V_O + N near the interface of a-Al2O3 on bixbyite In2O3(001) (at a depth of 5.2 Å in amorphous Al2O3 from interface 1) was studied in HSE06 hybrid DFT (remark: one site in one model; a nearby site is lower; a lower state of another sort isn't counted; a lower structure may be missing; the passivant doesn't stay bonded at the defect; includes a wider rearrangement of the stack; not checked against measurements), where its binding energy with respect to free atomic nitrogen (positive if bound) for EF at the valence band edge of bixbyite-type In2O3 equals 8.85 eV and its energy released on binding a free N atom with the Fermi level in the middle of the band gap of bixbyite In2O3 equals 6.24 eV.
wurtzite MgO (at zero stress) was studied in r2SCAN+rVV10 (remark: not checked against measurements; the wurtzite cell's phonons weren't tested), where its energy relative to the rock-salt phase equals 155.3 meV per formula unit.
the surface dissociation step Al(C2H5)F* + * → Al(C2H5)* + F* on Al/Ir-terminated IrAl(110) was studied in RPBE//rev-vdW-DF2 (remark: this method puts whole depositions too far uphill), where its reaction energy with each species adsorbed separately equals 0.69 eV.
An O atom (bonded to 1 Ga and 2 Zn; to 1 Ga and 3 Zn without the defect; 3.75 Å from the defect) at an O vacancy holding two H (charge 0; as two H on metals; the missing O was bonded to 1 Ga and 3 Zn; nearest metals Zn at 2.0 Å, Zn at 2.1 Å, Ga at 2.6 Å, Zn at 2.8 Å and Zn at 3.3 Å) in non-crystalline In–Ga–Zn oxide with [In]:[Ga]:[Zn] = 1:3:6 was studied in r2SCAN meta-GGA (remark: not checked against measurements; a learned potential made the glass; with the core hole its sign may differ), where its O 1s binding energy shift in the initial-state approximation, relative to the O mean in the pristine film equals -0.33 eV and its ΔEB(O 1s, initial state) with respect to the same site in the defect-free cell equals -0.39 eV.
The band of the rock of AsH2 bonded to Ge (one mode per cell) at the reacting site after the step AsH3(g) → AsH2* + H* (at the two atoms of one dimer (bare Ge and bare Ge)) on (2×1) Si(001) with H termination everywhere else (2.4 nm² supercell) was studied in DFT (PBEsol) (remark: the product may have lower forms), where its wave number (harmonic) equals 591 cm⁻¹.
Within r2SCAN+rVV10, the reaction Sb2(g) → Sb2* (adsorption of a growth species) on clean (001) surface of germanium with 2×1 periodicity (surface cell area 2.56 nm²) (remark: not checked against measurements) is found to have an adsorption energy E(surface + adsorbate) − E(surface) − E(free adsorbate) of -3.69 eV.
Within r2SCAN with semicore states, an O atom (bonded to 2 Ga and 2 Zn at 1.89 to 2.32 Å) in non-crystalline In–Ga–Zn oxide with [In]:[Ga]:[Zn] = 1:2:1 (defect-free quenched configuration #4) (remark: such values missed their lab check; a learned potential made the glass) is found to have a NQCC C_Q for ¹⁷O of 2.94 MHz.
Within scalar-relativistic PBE0, a neutral Nb atom interacting with a neutral Hg atom in vacuum (head-on impact, CM-frame energies, lowest electronic state obtained) (remark: not checked against measurements) is found to have a distance of closest approach at 1000 eV of 0.735 Å and a distance of closest approach at 3000 eV of 0.536 Å.